DFT results

CrRuRhGe (F-43m) by r2SCAN meta-GGA -> magnetic moment 0.00 μ_B/atom
KNi(SO4)2 (P-3, trigonal) by r2SCAN+U -> magnetic moment 0.00 μ_B/atom